RhNi3Y2 in R-3m | r²SCAN | average volume per atom 16 Å³ per atom
Hf3Si2 in P4/mbm | r²SCAN | average volume per atom 18 Å³ per atom
Ga5Ag7Ca in Imm2 | r²SCAN | average volume per atom 18 Å³ per atom
In5KCl6 in C2/m | r²SCAN+rVV10 | average volume per atom 30 Å³ per atom
CoSb2O3Cl2 in P-1 | r²SCAN+U+rVV10 | average volume per atom 19 Å³ per atom
ScPd4Ag3 in I4/mmm | r²SCAN | average volume per atom 16 Å³ per atom
ZrZnCsTe3 in P21/m | r²SCAN+rVV10 | average volume per atom 34 Å³ per atom
LiMo4O22P4 in P-1 | r²SCAN+U | average volume per atom 13 Å³ per atom
AlZn3Zr2 in P63/mmc | r²SCAN | average volume per atom 17 Å³ per atom
PuCa3S4 in P4/mmm | r²SCAN | average volume per atom 23 Å³ per atom
MnPbLi4O6 in C2 | r²SCAN+U | average volume per atom 10 Å³ per atom
ZrS2I2 in P-1 | r²SCAN+rVV10 | average volume per atom 31 Å³ per atom